DFT results

At the HSE06 on r2SCAN+rVV10 geometries level, aluminum-doped tetragonal HfO₂ (space group P42/nmc) with Al on 12.5% of its cation sites and compensating vacancies on 3.12% of its O sites (cell and ions relaxed to zero stress, single Hf₂₈Al₄O₆₂ SQS cell) (remark: not checked against measurements; the tetragonal cell is distorted, and is tetragonal only on average) shows a calculated band gap (counting any defect levels) of 5.9 eV.